Simulation summary

- Al3Li5B2Te10 (I-4), gap: own, wavelength: 532, thickness: 500: r²SCAN with independent particles and B3LYP's gap, at 532 nm refractive index at 532 nm, if that lies below the direct gap 2.58, birefringence at 532 nm, if that lies below the direct gap 0.046